According to r2SCAN+D3(BJ), a neutral Hf interstitial in Hf2TaS5Te (P3m1) (36-atom cell) has a maximum displacement of a host atom from its unrelaxed position of 0.431 Å. According to TM, CsCu4Se3 (P4/mmm, tetragonal) has an electronic density of states near the Fermi level (within about 0.4 eV) of 0.504 states/eV per atom. At the PBEsol level, Ca2Ni (Cmcm, orthorhombic) shows an a-axis lattice constant of 4.143 Å, a cell length b of 19.71 Å, a length of lattice vector c of 3.973 Å, a ρ_calc of 2.842 g/cc, a ⟨d_NN⟩ of 2.751 Å and a minimum atomic pair distance r_min of 2.319 Å. At the HISS level, the (100) surface of EuZn2Sn2 (P4/nmm, tetragonal) (9.1 Å slab) shows an electronic density of states near the Fermi level (within about 0.2 eV) of 0.216 states/eV per atom, a spin polarization ratio near the Fermi energy of -8.64 % and a largest on-site spin moment of 7.011 μ_B. At the EV93 level, Pb on the Ga site in Fr2AgGaF6 (Fm-3m, cubic) (1 out of 4) (remark: doubtful: the moment doesn't fit the electron count, so bands are partly filled on this k-mesh) shows a total magnetization of the cell of 0.743 μ_B and a largest on-site spin moment of 0.111 μ_B. According to r2SCAN+D3(BJ), Bi on the Te site (site 1 of 4) in InAl3Te4 (P6_3mc, hexagonal) (1 out of 24) (remark: doubtful: the moment doesn't fit the electron count, so bands are partly filled on this k-mesh) has a computed max. energy gap near E_F of 0.587 eV and a computed HOMO-LUMO gap of 0.000 eV. At the r²SCAN level, CaCoB (P4/nmm, tetragonal) shows an a-axis lattice constant of 3.568 Å, a length of lattice vector c of 8.082 Å, a ρ_calc of 3.544 g/cc, a ⟨d_NN⟩ of 2.293 Å and an average nearest-neighbor distance around B (CN = 4) of 1.969 Å. At the HSE06 level, the (100) surface of PtNi2Ga (I-4m2, tetragonal) (7.5 Å slab) shows an electronic density of states near the Fermi level (within about 0.2 eV) of 0.586 states/eV per atom. According to LDA, the (001) surface of RhCo (P2/m, monoclinic) (12.6 Å slab) has a WF of 5.18 eV. According to optB88-vdW, the (110) surface of CoTi2Se4 (C2/m) (10.0 Å film) has a WF of 4.93 eV. According to HSE06, P on the Se site (site 3 of 3) in Li2Ta2Se3S (P3m1, trigonal) (1 out of 12) (remark: doubtful: the cell isn't fully relaxed) has a computed max. energy gap near E_F of 0.845 eV and a computed HOMO-LUMO gap of 0.000 eV. At the HSE06 level, the (001) surface of Pd8CuGe2 (Immm, orthorhombic) (17.2 Å slab) shows an electronic density of states near the Fermi level (within about 0.2 eV) of 0.287 states/eV per atom. At the r²SCAN level, Pt on the Cu site in Sc4AgCu (P4/mmm, tetragonal) (1 out of 4) (remark: doubtful) shows an electronic density of states near the Fermi level (within about 0.4 eV) of 0.820 states/eV per atom and a total magnetization of the cell of 11.54 μ_B. At the LDA+U level, W on the Mo site (site 2 of 2) in Cu3Mo2O9 (P-1, triclinic) (1 out of 4) shows a total magnetization of the cell of 6 μ_B and a largest on-site spin moment of 0.684 μ_B. At the MACE-MPA-0 (machine-learned potential) level, a neutral Rh vacancy in Rh6SnSb (Fm-3m) (32-atom cell, from the pure elements) shows an E_f of 1.19 eV. According to HSEsol, the (10-11) surface of ilmenite-type ZnGeO3 (R-3) (8.2 Å film) has a computed band gap of 3.52 eV.